{"compound": "rutile SnO2(110) bearing 4.7 on-top (terminal) OH and 4.7 bridging OH per square nanometre", "system": "reaction O-H* + Hf(NMe2)4 → O-Hf(NMe2)3* + HNMe2 (Hf(NMe2)4 = tetrakis(dimethylamido)hafnium), 1.29 nm² supercell, gas pressure 10 Pa", "method": "transition-state theory on HSE06-D3(BJ)//r2SCAN+rVV10", "remark": "r2SCAN+rVV10 missed its lab check on sticking probabilities; a lower, reacted state exists; an electron probably moves on adsorption; an upper limit; includes a surface proton's move; its electronic state is in doubt; no saddle was found; sensitive to the slab's thickness", "log10(r_net / s⁻¹) per site at 150 °C, competing reactions neglected": 4.1, "log10(r_net / s⁻¹) per site at 250 °C, competing reactions neglected": 4.1, "log10(r_net / s⁻¹) per site at 350 °C, competing reactions neglected": 4.0, "log10(r_net / s⁻¹) per site at 450 °C, competing reactions neglected": 4.0}
{"compound": "amorphous SiO2 surface with an OH density of 4.1 nm⁻²", "system": "tris(tert-butoxy)(hydroxy)silane adsorbed on a full inhibitor layer of (dimethylamino)trimethylsilane (bound by SiMe3(NMe2) + H* → SiC3H9* + C2H7N; 2.8 per nm²), less one molecule per cell,, 1.45 nm² supercell, gas pressure 10 Pa", "method": "transition-state theory on optB88-vdW//r2SCAN+rVV10", "remark": "not checked against measurements; one patch of a glass that a learned potential made; the slab has a lower form; with estimated vibrations", "log10 of the equilibrium fractional coverage of the molecular (non-dissociated) precursor state at 250 °C, ignoring its reactions": -4.1}
{"compound": "amorphous Ta2O5 with 4.7 OH per nm², carrying the product of O-H* + Mo(NtBu)2(NMe2)2 → O-Mo(NtBu)2(NMe2)* + HNMe2", "system": "reaction Mo(NtBu)2(NMe2)* + H2 → MoH(NtBu)(NHtBu)(NMe2)*, 1.27 nm² cell, gas at 10 Pa", "method": "transition-state theory on r2SCAN+rVV10", "remark": "not checked against measurements; one patch of a glass that a learned potential made; the reference surface relaxed to a lower form; the slab has a lower form; with estimated vibrations", "log10(ν / s⁻¹) of the reaction out of the adsorbed state at 250 °C": 10.1, "log10(k/s⁻¹) from the adsorbed state at 250 °C": -3.4}
{"compound": "Cu2O(100) with 5.6 bridging OH per nm² (a model of copper's native oxide), carrying the product of Mo(cht)(CO)3 → Mo(cht)(CO)2* + CO", "system": "H2 adsorbed, 1.43 nm² cell, gas at 10 Pa", "method": "transition-state theory on rev-vdW-DF2//r2SCAN+rVV10", "remark": "not checked against measurements; the reference surface relaxed to a lower form", "log10 of the equilibrium fractional coverage of the molecular (non-dissociated) precursor state at 250 °C, ignoring its reactions": -7.4}
{"compound": "a-MoO3 with 4.1 OH/nm² (Mo native oxide model)", "system": "bis(ethylcyclopentadienyl)ruthenium adsorbed on a full inhibitor layer of acetic acid (bound by AcOH + OH* → C2H3O2* + H2O; 4.1 per nm²), 1.46 nm² supercell", "method": "transition-state theory on rev-vdW-DF2//r2SCAN+rVV10", "remark": "not checked against measurements; a structure isn't fully relaxed; its electronic state is in doubt; one patch of a glass that a learned potential made; the reference layer relaxed to a lower form; with estimated vibrations", "log10 of the first-order rate constant for molecular desorption in s⁻¹ at 150 °C": 12.1}
{"compound": "bare TiN(100) slab", "system": "reaction [C6H5N]H* + NiCp2 → [C6H5N]Ni(C5H5)* + CpH (NiCp2 = bis(cyclopentadienyl)nickel) at a full inhibitor layer of aniline (bound by aniline → C6H6N* + ½ H2; 4.5 per nm²), less one molecule per cell,, 1.78 nm² supercell", "method": "rev-vdW-DF2//r2SCAN+rVV10", "remark": "not checked against measurements; a spectator ligand has slipped on or left its metal", "ETS relative to the separated reactants [eV]": 2.43, "activation barrier relative to the adsorbed state [eV]": 3.04, "reaction energy from the separated reactants to the adsorbed products [eV]": 1.94}
{"compound": "W (110), bare", "system": "tetraisopropoxohafnium adsorbed on a full inhibitor layer of butanethiol (bound by BuSH → C4H9S* + ½ H2; 6.1 per nm²), less one molecule per cell,, 1.48 nm² supercell, gas pressure 10 Pa", "method": "transition-state theory on rev-vdW-DF2//r2SCAN+rVV10", "remark": "not checked against measurements; the reference layer relaxed to a lower form; with estimated vibrations", "log10 of the equilibrium fractional coverage of the molecular (non-dissociated) precursor state at 250 °C, ignoring its reactions": -10.7}
{"compound": "amorphous HfO2 surface with an OH density of 6.7 nm⁻²", "system": "reaction O-[C3H9Si]* + ZrCl4 → O-ZrCl3* + [C3H9Si]Cl at a full inhibitor layer of (dimethylamino)trimethylsilane (bound by SiMe3(NMe2) + H* → SiC3H9* + C2H7N; 2.5 per nm²), 1.19 nm² supercell", "method": "r2SCAN+rVV10", "remark": "not checked against measurements; one patch of a glass that a learned potential made", "ETS relative to the separated reactants [eV]": -0.01, "activation barrier relative to the adsorbed state [eV]": 1.21, "reaction energy from the separated reactants to the adsorbed products [eV]": -1.34, "overall energy change of reaction from isolated reactants to isolated products [eV]": -0.98}
{"compound": "Cu (111), bare", "system": "reaction Ru(EtCp)2 → C14H17Ru* + H* (by C-H scission; Ru(EtCp)2 = bis(ethylcyclopentadienyl)ruthenium) at a full inhibitor layer of butyltrihydroxysilane (bound by Si(nBu)(OH)3 → SiC4H11O3* + ½ H2; 5.4 per nm²), less one molecule per cell,, 1.48 nm² supercell, gas pressure 10 Pa", "method": "transition-state theory on r2SCAN+rVV10", "remark": "not checked against measurements; a higher saddle may lie on the way; an unconfirmed saddle; the inhibitors move aside, over an unknown barrier; the reference layer relaxed to a lower form; with estimated vibrations", "Arrhenius activation energy of the reaction from the adsorbed state at 250 °C [eV]": 2.67, "log10(ν / s⁻¹) of the reaction out of the adsorbed state at 250 °C": 13.9, "log10(k/s⁻¹) from the adsorbed state at 250 °C": -11.8, "log10 of the rate constant of the reverse reaction in s⁻¹ at 250 °C": 9.7, "log10 of the fraction of impinging molecules that react at 250 °C": -25.8}
{"compound": "amorphous Al2O3 surface with an OH density of 7.2 nm⁻²", "system": "reaction O-H* + Hf(OiPr)4 → O-Hf(OiPr)3* + iPrOH (Hf(OiPr)4 = tetraisopropoxohafnium), 2.22 nm² supercell", "method": "rev-vdW-DF2//r2SCAN+rVV10", "remark": "r2SCAN+rVV10 missed its lab check on barriers; a lower path may exist; one patch of a glass that a learned potential made; the slab has a lower form", "ETS relative to the separated reactants [eV]": -2.02}
{"compound": "hydroxylated m-ZrO2(-111) slab carrying 4.5 bridging OH per nm²", "system": "reaction C2H5O* + H2 → EtOH + H* at a full inhibitor layer of ethanol (bound by EtOH + OH* → C2H5O* + H2O; 4.5 per nm²), 1.33 nm² supercell, gas pressure 10 Pa", "method": "transition-state theory on optB88-vdW//r2SCAN+rVV10", "remark": "r2SCAN+rVV10 missed its lab check on layers' densities and losses", "Arrhenius activation energy of the reaction from the adsorbed state at 250 °C [eV]": 1.40, "log10(k/s⁻¹) from the adsorbed state at 250 °C": -2.5, "log10 of the rate constant of the reverse reaction in s⁻¹ at 250 °C": 10.1, "Arrhenius activation energy for desorption of the gaseous product at 250 °C [eV]": 1.02, "base-10 logarithm of the product desorption rate constant in s⁻¹ at 250 °C": 7.0, "log10 of the fraction of impinging molecules that react at 250 °C": -18.7}
{"compound": "(2×1)-reconstructed Si(100) with each dimer capped by one OH and one H (OH groups all on the same side of the row)", "system": "reaction O-[C3H9Si]* + Hf(NMe2)4 → O-Hf(NMe2)3* + [C3H9Si]NMe2 (Hf(NMe2)4 = tetrakis(dimethylamido)hafnium) at a full inhibitor layer of (dimethylamino)trimethylsilane (bound by SiMe3(NMe2) + H* → SiC3H9* + C2H7N; 3.4 per nm²), 1.18 nm² supercell", "method": "ωB97M-V//r2SCAN+rVV10", "remark": "not checked against measurements; from a constrained structure, not a true saddle", "ETS relative to the separated reactants [eV]": 3.29, "activation barrier relative to the adsorbed state [eV]": 3.95}
{"compound": "bare NiAl(110) slab", "system": "reaction Ru(tmm)(CO)3 → Ru(tmm)(CO)2* + CO* (Ru(tmm)(CO)3 = tricarbonyl(trimethylenemethane)ruthenium), 0.92 nm² supercell", "method": "r2SCAN+rVV10", "remark": "this method missed its lab check on barriers; a higher saddle may lie on the way; a lower path may exist", "ETS relative to the separated reactants [eV]": -0.85}
{"compound": "Si0.5Ge0.5(100) surface with each dimer's Si bearing OH and its Ge bearing H, on alternate sides of the dimer row", "system": "full inhibitor layer of butanethiol (bound by BuSH → C4H9S* + H*, opening a bond of the surface), surface cell area 1.22 nm², 1.6 molecules nm⁻²", "method": "optB88-vdW//r2SCAN+rVV10", "remark": "r2SCAN+rVV10 missed its lab check on layers' densities and losses; one more molecule would fit; this layer may not form", "average energy change of the reaction per molecule [eV]": -1.03}
{"compound": "bare Mo(110) versus bare amorphous HfO2", "system": "initial uptake of Mo(CO)6 with no inhibitor, precursor at 10 Pa", "method": "transition-state theory on rev-vdW-DF2//r2SCAN+rVV10 (no better than guessing on published processes)", "remark": "this method missed its lab check on sticking probabilities; first steps on ideal surfaces, not a film's selectivity; one patch of a glass that a learned potential made; the limits are for a further step that takes 1 s or no time; this approach missed its lab check on selectivity; uptake on Mo(110) may be too high", "lower-bound estimate of lg[R(Mo(110))/R(bare HfO2)], T = 150 °C": 1.4, "lower-bound estimate of lg[R(Mo(110))/R(bare HfO2)], T = 250 °C": 2.1, "lower-bound estimate of lg[R(Mo(110))/R(bare HfO2)], T = 350 °C": 2.6, "upper limit of log10 of the uptake rate on Mo(110) over that on bare HfO2 at 150 °C": 7.1, "upper limit of log10 of the uptake rate on Mo(110) over that on bare HfO2 at 250 °C": 6.7, "upper limit of log10 of the uptake rate on Mo(110) over that on bare HfO2 at 350 °C": 6.4}
{"compound": "Ru (0001), bare", "system": "reaction Hf(NMe2)4 → C8H23HfN4* + H* (by C-H scission; Hf(NMe2)4 = tetrakis(dimethylamido)hafnium) at a full inhibitor layer of 1-octanethiol (bound by OctSH → C8H17S* + ½ H2; 5.7 per nm²), 1.57 nm² supercell", "method": "optB88-vdW//r2SCAN+rVV10", "remark": "not checked against measurements; a structure isn't fully relaxed; from a constrained structure, not a true saddle; the inhibitors move aside, over an unknown barrier", "ETS relative to the separated reactants [eV]": 5.57, "activation barrier relative to the adsorbed state [eV]": 6.27, "ΔE‡ shift of the TS level by the inhibitor (inhibited − uninhibited, best site on each) [eV]": 8.30}